Computed values

We ran RPBE//r²SCAN+rVV10 on the reaction GeH3SiH3(g) → GeH2SiH3* + H* (dissociative adsorption) at two bonded surface atoms (bare Si and bare Si) on Si(110) with all other surface sites terminated by H (1.25 nm² supercell) (remark: r2SCAN+rVV10 missed its lab check on barriers) and found that its energy barrier relative to the adsorbed reactants is 0.34 eV, its ΔE_TS (vs. separated reactants) is 0.46 eV, its reverse barrier is 2.16 eV and its maximum cumulative rise in energy from any state to a later one on the reaction profile, net of any dips is 0.46 eV. When the reaction HF(g) → F(surface) + 1/2 H2(g) on F/W(110) with 4.7 F atoms nm⁻² adsorbed on the originally clean surface (0.85 nm² surface cell) is calculated with rev-vdW-DF2//r²SCAN+rVV10 (remark: r2SCAN+rVV10 missed its lab check), the average reaction energy from zero to this coverage is -1.20 eV. We ran scalar-relativistic r²SCAN on the Na + Ga system (two neutral atoms in free space) (zero of energy at infinitely separated atoms, lowest electronic state obtained) (remark: not checked against measurements) and found that its interatomic potential at 0.15 Å is 11353.6 eV, its interatomic potential at 0.2 Å is 6527.8 eV, its interatomic potential at 0.25 Å is 4170.1 eV, its interatomic potential at 0.3 Å is 2732.9 eV, its interatomic potential at 0.35 Å is 1847.4 eV and its interatomic potential at 0.4 Å is 1290.0 eV. We ran ωB97M-V//ωB97X-D3(BJ) on I atom loss from gas-phase SiF2I⁻ to give SiF2⁻ (remark: not checked against measurements) and found that its fragmentation energy at 0 K is 3.73 eV. We ran r²SCAN on r²SCAN+rVV10 geometries on a C atom (in C4H12N, which has no bond to the surface; bonded to 3 H and C; one of 2 alike) of reacted HNEt2 (turned into C4H12N (with H from the slab, with no bond to the surface)) on α-cristobalite SiO2(101) surface with 4.9 single silanol groups per nm² (adsorbed at a surface density of 0.61 × 10¹⁴ per cm²) (remark: other products may be lower) and found that its C Bader charge (ground state) is -0.01 e, its Bader charge of C with the core hole (hole charge included) is -1.12 e, its screening electrons gained by the adsorbate with the core hole (Bader count, which overstates charge transfer) is 0.06 and its range of initial-state C 1s core-level shifts among like atoms (max − min) is 0.12 eV. We ran rev-vdW-DF2 on the reaction Cu(hfac)(vtms)* → Cu(vtms)* + hfac* on Cu(111) (hfac: hexafluoroacetylacetonate, vtms: vinyltrimethylsilane, SiC5H12) (remark: this method puts whole depositions too far uphill) and found that its reaction energy for separately adsorbed reactants and products is 0.30 eV. We ran r²SCAN+rVV10 on lone Ru adatom on a suspended 1H-MoS2 sheet, one layer thick, with a 21.8° tilt boundary of pentagons and heptagons with Mo-Mo bonds (at the highest point of the minimum-energy path through the sheet) (remark: the spin state depends on the k-mesh) and found that its Hirshfeld spin population of Ru, N↑ − N↓ is 0.15 Bohr magnetons and its total magnetization is 2 Bohr magnetons. We ran r2SCAN meta-GGA on NaCl-type Al0.83Sc0.17N with Lu substituting 16.7% of the cations (zero pressure, one Al32Sc8Lu8N48 SQS) (remark: not checked against measurements) and found that its a-axis lattice parameter is 4.276 Å. We ran LC-ωPBE-D3(BJ)/SMD//B3LYP-D4 with no outer waters on the reaction of [Mn(H2O)6]²⁺ with C6H4N3⁻ in water to give [Mn(C6H4N3)(H2O)5]⁺ and H2O (ligand, in any protonation state: benzotriazole) (remark: the same calculation in ωB97M-V/SMD missed its lab check; the method's mean absolute error on like measurements is 8.8 log units; a structure keeps a stray imaginary mode) and found that its decadic logarithm of the complexation constant at 25 °C is 6.7. We ran LAK on r²SCAN geometries on an O atom (bonded to 1 In, 1 Ga and 1 Zn; 3.76 Å from the defect) at an O vacancy (charge 0; the missing O was bonded to 2 In and 2 Zn; nearest metals In at 1.5 Å, Zn at 2.3 Å, In at 2.3 Å, Zn at 3.3 Å and Ga at 3.4 Å) in amorphous InGaZnO4 of low density (5.24 g/cm³) (remark: such values missed their lab check; a learned potential made the glass) and found that its ¹⁷O QCC (C_Q) is 4.33 MHz. We ran rev-vdW-DF2 on the (213) surface plane of tetragonal molybdenum disilicide [I4/mmm] (axes: 3.2 × 3.2 × 7.9 Å) (remark: not checked against measurements) and found that its surface formation energy is 2.61 J/m^2. We ran r2SCAN meta-GGA on rhombohedral alumina [R-3c] (corundum phase, under uniaxial tensile stress in the [10-11] direction) and found that its small-strain Young's modulus is 421 GPa. When Ca-Zr co-doped wurtzite Al0.75Sc0.25N with 2.08% Ca and 2.08% Zr on the cation sites (zero pressure, one Al34Sc12ZrCaN48 SQS) is calculated with r2SCAN meta-GGA, the c-axis longitudinal acoustic velocity with piezoelectric stiffening is 9.16 km/s. We ran HSE06 hybrid DFT on an In atom (bonded to 6 O at 2.11 to 2.32 Å; 7.1 Å into the amorphous InGaZn4O7 from the interface) in a stack of amorphous HfO2 on amorphous InGaZn4O7 (remark: one small model of the interface) and found that its ground-state intrinsic atomic orbital (IAO) charge on the indium atom is 1.16 e. We ran PBE0-D3(BJ)//ωB97X-D3(BJ) on the gas-phase ion-pair formation e⁻ + WO(OMe) → WO⁻ + OCH3⁺ (rearranged) + e⁻ (remark: not checked against measurements) and found that its 0 K thermochemical threshold energy is 10.81 eV. We ran optB88-vdW//rev-vdW-DF2 on the reaction Ru(hfac)* + O* → Ru(CF3C(O)CC(CF3)O)* + OH* on Ru(0001) (hfac: hexafluoroacetylacetonate) (remark: the same calculation in rev-vdW-DF2 missed its lab check; the barrier may be far too high, as the path may not begin at the reactant's lowest pose) and found that its transition-state energy relative to the separately adsorbed reactants is 1.57 eV.